DFT results

La4RuRh (C2/c), 99Ru Mössbauer spectrum by r²SCAN → isomer shift against Ru metal (Ru) 0.27 mm/s, quadrupole coupling (Ru) 0.32 mm/s, field gradient Vzz (Ru) 4.18 ×10²¹ V/m², field gradient's asymmetry (Ru) 0.25
bismuth nickel indium oxide Bi2NiInO6 (#7) by r2SCAN+U → electrons per atom (filled shells, In 5s) 0.5, band centre from the valence band top (filled shells, In 5s) -5.73 eV, electrons per atom (filled shells, In 5p) 0.7, band centre from the valence band top (filled shells, In 5p) -4.14 eV, electrons per atom (filled shells, O 2p) 5.0, band centre from the valence band top (filled shells, O 2p) -2.94 eV
titanium germanide Ti5Ge3 (#193) by r²SCAN → mean Bader basin volume (Ti) 11.9 Å³, mean Bader basin volume (Ge) 22.8 Å³
RbPTeSe3 (#12) by r2SCAN+rVV10 → reflectance (450 nm) 29 %, reflectance (550 nm) 26 %, reflectance (633 nm) 23 %, reflectance (650 nm) 23 %
Hf-Rh-Au-Al compound Hf3RhAu2Al3 (#189) by r²SCAN → mean Bader charge (Hf) 1.72 e, mean Bader charge (Rh) -3.70 e, mean Bader charge (Au) -3.02 e, mean Bader charge (Al) 1.53 e
orthorhombic Cu4O(AsO4)2 by r²SCAN → energy of formation -1.02 eV/atom
uranium tin selenide USn2Se4 (#55) by r2SCAN+rVV10 → sizes of spin moments (with spin-orbit coupling, U) 1.88 μB, net spin moment (with spin-orbit coupling) 1.91 μB per formula unit
iron germanide Fe5Ge (#65) by r²SCAN → site moments (Ge) -0.11 μB